Calculated properties

| Crystal | Space group | System | Theory | Remark | Result |
|---|---|---|---|---|---|
| molybdenum interstitial in amorphous Nb₂O₅ | - | charge state q = +3, electron chemical potential at midgap, average over the cells' most stable sites | DD-PBE0 on r²SCAN geometries | not checked against measurements; a learned potential made the glass | incorporation energy relative to an isolated Mo atom -8.35 eV |
| RuSi | Pm3̄m | C bound to the Ru vacancy, C coordinated by 2 Si and 3 Ru, vacancy formation energy included, C referenced to diamond and removed Ru to elemental Ru | RPBE on rescaled r²SCAN geometries | not checked against measurements | heat of solution without zero-point correction 4.24 eV |
| Ti₂N | P4₂/mnm | Oᵢ center, most stable position, O coordination: 6 Ti + 2 N, O source: O₂(g) | RPBE on rescaled r²SCAN geometries | not checked against measurements | heat of solution without zero-point correction -3.47 eV; impurity solution energy after r2SCAN zero-point correction -3.44 eV |
| CoAl | Pm3̄m | F bound to the Al vacancy, F coordinated by 4 Al and 1 Co, one Co displaced from its site onto the Al sublattice, vacancy formation energy included, F referenced to F₂ gas and removed Al to elemental Al | PBEsol on rescaled r²SCAN geometries | not checked against measurements; run without spin, though r2SCAN would give the crystal moments; run without spin, though it lies lower with spin | heat of solution without zero-point correction 1.75 eV; impurity solution energy after r2SCAN zero-point correction 1.75 eV |
| amorphous SiO₂ (low density) | - | one Ar atom, most stable site in a single supercell, center 3.37 Å from the nearest unperturbed host atom, shortest guest–host distance d(Ar–O) = 3.38 Å | rev-vdW-DF2 on r²SCAN+rVV10 geometries | not checked against measurements; the glass is a bond-switching model | E_sol (vs. free gas, < 0 if bound) -0.19 eV |
| added Cu atom in a-SiCN:H (H content 39 at.%) | - | charge state q = -1, electron chemical potential at midgap, average over the cells' most stable sites | PBEsol on r²SCAN geometries | not checked against measurements; the glass is a bond-switching model | insertion energy relative to bulk Cu 1.88 eV; incorporation energy relative to an isolated Cu atom -2.19 eV |
| amorphous silicon oxycarbide with 9% C and no H (modelled as Si42C10O64) | - | one CO molecule, at one cell's lowest site, centred 3.15 Å from the nearest atom of the undisturbed glass, closest contact C to O 2.96 Å | PBE0-D3(BJ) on r²SCAN+rVV10 geometries | not checked against measurements; the glass is a bond-switching model; for the intact gas, which may also react with the glass | E_sol (vs. free gas, < 0 if bound) -0.34 eV |
| TiTaN₂ | I4₁/amd | Cu_Ti center, chemically ordered alloy | optB86b-vdW on r²SCAN geometries | not checked against measurements | defect formation energy of dissolved Cu, chemical potentials fixed by bulk Cu and bulk Ti 4.12 eV |
| Nb | Im-3m | N trapped at a vacancy, N next to 6 Nb, including the vacancy's formation, N taken from N2 gas | PBEsol on rescaled r²SCAN geometries | not checked against measurements | heat of solution without zero-point correction -0.16 eV; impurity solution energy after r2SCAN zero-point correction -0.14 eV |
| OsAl | Pm-3m | Cl trapped at a vacancy of Al, Cl next to 4 Al and 3 Os, one Os atom moved from its own site to a site of Al, including the vacancy's formation, Cl taken from Cl2 gas, removed Al referred to the pure element | r2SCAN | not checked against measurements | heat of solution without zero-point correction 4.63 eV; dissolution energy including zero-point vibrational energy 4.65 eV |
| organosilicate glass (SiCOH) with one methyl group to each Si (modelled as Si22C22O33H66) | - | one H2O molecule, at one cell's lowest site, centred 2.72 Å from the nearest atom of the undisturbed glass, closest contact H to O 2.14 Å | rev-vdW-DF2 on r²SCAN+rVV10 geometries | not checked against measurements; the glass is a bond-switching model | E_sol (vs. free gas, < 0 if bound) -0.51 eV |
| W2N | I41/amd | Cu on N's site | optB86b-vdW on r²SCAN geometries | not checked against measurements; the host's order may not be its lowest | E_sol(Cu) vs. bulk Cu and N₂ 4.80 eV |